DFT results

crystal & case & method & remark & ΔE$_{rxn}$ per molecule (vs uncoated surface + gas, negative if favourable) [eV] & substrate workfunction (WF) before SAM deposition [eV] \\
\hline
clean Ag(111) & ordered monolayer of the carboxylic acid C13H23F3O2 (R-COOH → RCOO* + ½ H2, R = 12,12,12-trifluorododecyl), areal density 3.97 nm⁻², 2-molecule supercell & BEEF-vdW on rev-vdW-DF2 geometries & not checked against measurements & -0.91 & 4.67 \\